Calculated properties

crystal & functional & remark & reaction energy with each species adsorbed separately [eV] \\
\hline
cyclo[C(CHCH)CHCHCHCH]* + * → cyclo[C(CHCH)CCHCHCH]* + H* over Ir(211) & RPBE//rev-vdW-DF2 & not checked against measurements & 0.15 \\